First-principles data

* Sr2ZrCl8 (space group P21/c): r²SCAN+rVV10 density 2.87 g cm⁻³, cohesion energy 4.39 eV atom⁻¹
* LiAg2F4 (space group I-4): HSE net spin moment 0.00 μB per atom
* RbScTiO4 (space group P21/m, no. 11): r²SCAN+rVV10 elastic shear modulus 39 GPa, Young's modulus of elasticity 102 GPa
* NiRh (space group I41/amd, no. 141): r²SCAN largest atomic magnetic moment 0.96 Bohr magnetons, magnetization 0.78 T, Fermi-level spin polarization magnitude 18 %, magnetic energy difference ΔE = E_other − E_FM (lowest-energy other order) 13 meV per magnetic atom